{"formula": "Au₃In₃Sn₂(110) slab", "sg": "Pmm2", "case": "d_slab = 4.8 Å", "xc": "GGA-PBEsol", "density of states within about 0.2 eV of the Fermi level [states/eV per atom]": 0.423}
{"formula": "UCoP₂(100) slab", "sg": "P4/nmm", "case": "d_slab = 3.6 Å", "xc": "LDA", "density of states within about 0.2 eV of the Fermi level [states/eV per atom]": 1.919, "spin polarisation near the Fermi level [%]": 67.76, "largest spin moment on one atom [μB]": 1.473}